- Mo(cyclo[CCHCHCHCH])Cp adsorbed on Mo/Si-terminated tetragonal MoSi2(110): r2SCAN+rVV10//rev-vdW-DF2 (remark: the same calculation in rev-vdW-DF2 missed its lab check; an adsorbate's ring lies on the surface, and has nearly left its metal) formation energy (reference species: Mo(s), CH4(g), H2(g)) 11.19 eV
- hexagonal La2O3, tin substituting for lanthanum, charge -2, spin 1/2, about C1 symmetry, nucleus: O with 5 La at 2.39 to 2.88 Å, 3.38 Å from the atom with the most spin: PBEsol on HSE06 geometries (remark: this charge is never the stable one) ¹⁷O A_iso -6.56 MHz, anisotropic part b of the ¹⁷O hyperfine interaction (A∥ = a_iso + 2b) -2.35 MHz, ¹⁷O CQ 1.32 MHz, local spin population from Voronoi analysis 0.022 electrons
- bare Ni(111), surface Ni atom (bonded to 9 Ni, and to Cl and Mo of the adsorbate; 0.1 Å above the adsorbate-free surface's top heavy atom; one of 2 alike) beside the adsorbed product of the step MoCl5 → MoCl4* + Cl*, coverage 1.20 per nm²: r2SCAN ΔSCF on r2SCAN+rVV10 geometries (remark: its lab check passed, but had no case like this; the product may have lower forms; about the mean of a spin-split line) XPS chemical shift of Ni 2p3/2 from the substrate component -0.11 eV, initial-state contribution to the Ni 2p3/2 core-level shift relative to the substrate peak -0.14 eV, final-state contribution to the Ni 2p3/2 core-level shift relative to the substrate peak 0.03 eV
- hexagonal ZnS (P63mc), wurtzite-type, stretched along [0001] with transverse and shear stresses relaxed to zero: r2SCAN volume strain εV in tension at ε = 1% 0.5 %, volume strain εV in tension at ε = 2.5% 1.4 %, volume strain εV in tension at ε = 5% 2.8 %, volume strain εV in tension at ε = 7.5% 4.4 %, volume strain εV in tension at ε = 10% 6.2 %, volume strain εV in tension at ε = 12.5% 8.3 %